First-principles data

Formula & Space group & Case & Functional & Remark & Result \\
\hline
Pb$_{2}$Mg$_{2}$Se$_{3}$Te & P1 & (010) surface plane, 10.4-Å-thick slab & LDA & doubtful: the cell's symmetry or starting geometry may have kept it from a lower structure & computed E$_{gap}$ 0.93 eV \\
Li$_{2}$HCl & R$\bar{3}$m & (11$\bar{2}$0) surface plane, 8.3-Å-thick slab & PBEsol & - & CBM depth below vacuum 1.79 eV \\
ZnY$_{8}$P$_{3}$Te$_{4}$ & R$\bar{3}$m & selenium on the phosphorus site (Se$_\text{P}$), 1 of 6 replaced & r²SCAN & - & density of states within about 0.4 eV of the Fermi energy 0.401 states/eV per atom \\
LiNbO2 & P63/mmc & Mn substituting for Li, 12.5% Mn & AM05 & - & total spin magnetic moment of the cell 4.011 Bohr magnetons; highest spin moment of any atom 4.019 Bohr magnetons \\
Pb3S2Se & Immm & (100) surface, 6.3 Å film & r²SCAN & - & work function Φ 4.33 eV \\
Cu$_{3}$CaS$_{3}$ & R$\bar{3}$ & scandium on the calcium site (Sc$_\text{Ca}$), 1 of 8 replaced & HSE06 & - & density of states within about 0.4 eV of the Fermi energy 0.457 states/eV per atom \\
CoNi5 & P2/m & - & SOGGA & - & density of states within about 0.4 eV of the Fermi energy 1.380 states/eV per atom; electron spin polarization in an energy window around E$_{F}$ -70.60 %; highest spin moment of any atom 1.753 Bohr magnetons \\
MgAg2GeS4 & I-4 & - & LDA & doubtful & m$_{h}$* (harmonic average over directions) 0.627 m_0 \\
PtSmSi & I4$_{1}$md & - & r²SCAN & - & density of states within about 0.2 eV of the Fermi energy 1.337 states/eV per atom; electron spin polarization in an energy window around E$_{F}$ 61.70 %; highest spin moment of any atom 5.216 Bohr magnetons \\
Sr$_{4}$AsPClBr & P2/m & - & PET-OMAD-S (machine-learned potential) & - & transverse elastic wave velocity in the polycrystal 2.206 km/s; elastic-constant Debye temperature T$_{D}$ 233.2 K \\
Sn$_{3}$S$_{4}$Se$_{2}$ & - & neutral tin vacancy (V$_\text{Sn}$) in a sheet, supercell of 36 atoms & HSE12 & doubtful & CBM depth below vacuum 4.79 eV \\
ordered Sn$_{0.25}$Ge$_{0.75}$C & Cm & - & HSE06 & doubtful: it includes the strain energy of another functional's geometry & excess enthalpy over a mechanical mixture of Cmmm GeC and Cmmm SnC 32.73 meV/atom \\
PtMo$_{5}$Nb$_{6}$ & Immm & (001) surface plane, 6.8-Å-thick slab & r²SCAN & - & density of states within about 0.2 eV of the Fermi energy 1.080 states/eV per atom \\
Sn$_{2}$O$_{3}$ & R$\bar{3}$ & isolated sheet, 1-layer & r²SCAN & - & computed direct gap E$_{g}$,dir 3.634 eV \\
MoW$_{3}$Nb & Fmm2 & (010) surface plane, 6.7-Å-thick slab & PBEsol & - & work function Φ 4.85 eV \\
AlNiCoNb & F$\bar{4}$3m & neutral aluminum-on-nickel antisite (Al$_\text{Ni}$), 32-atom host supercell, chemical potentials taken from the elemental phases & optB88-vdW & doubtful: it includes the strain energy of another functional's geometry & energy of formation 0.68 eV \\
AlPSiS & P3m1 & isolated sheet, 1-layer & rVV10 & - & m$_{h}$* (harmonic average over directions) 2.336 m_0 \\
Bi$_{3}$Cs$_{3}$S$_{3}$Te$_{2}$Se & Cm & - & PBEsol & - & V/N 33.4 Å³ per atom \\
β-AuTi$_{3}$ & - & lead on the gold site (Pb$_\text{Au}$), 1 of 8 replaced & HSE06 & doubtful: it includes the strain energy of another functional's geometry & energy of substitution 0.80 eV \\
FePdCo$_{3}$ & Cmcm & - & MACE-MPA-0 (machine-learned potential) & - & polycrystalline shear modulus in the Voigt-Reuss-Hill approximation 56.22 GPa; aggregate Young's modulus Y (VRH) 151.6 GPa; maximum zone-centre vibrational frequency of the computational cell 236.8 cm-1; ν$_{H}$ 0.348; polycrystalline longitudinal sound velocity 5.143 km/s; transverse elastic wave velocity in the polycrystal 2.481 km/s \\
AgTi$_{3}$ & P4/nmm & - & r²SCAN & - & cell length a 2.899 angstrom; unit-cell edge length c 16.41 angstrom \\
In$_{4}$BSb$_{5}$ & Cm & gallium on the indium site (Ga$_\text{In}$) (site 1 of 2), 1 of 12 replaced & r²SCAN & - & density of states within about 0.4 eV of the Fermi energy 0.055 states/eV per atom \\
Co2Pt2Ni3 & I4/mmm & (001) surface, 12.2 Å film & r²SCAN & - & computed E$_{gap}$ 0.00 eV \\
ZrGeSSe3 & Cmc21 & - & HSE06+D3(BJ) & - & computed maximum gap around the Fermi energy 1.288 eV; computed HOMO-LUMO energy gap ΔE$_{HL}$ 1.288 eV \\